DFT results

At the PBEsol ΔSCF on r2SCAN+rVV10 geometries level, a surface Zr atom (bonded to 6 O and H; 2.0 Å below the adsorbate-free surface's top heavy atom) beside the adsorbed product of the step O-H* + SiH3(NiPr2) → O-SiH3* + HNiPr2 on hydroxylated monoclinic ZrO2(-111), with 2.3 terminal OH, 2.3 bridging OH and 2.3 H2O per nm² (coverage 0.75 per nm²) (remark: its lab check passed, but had no case like this; the product may have lower forms; less sure for a transition metal in a compound) shows a core-level Zr 3d5/2 binding-energy shift (relative to the substrate's own line) of 0.19 eV.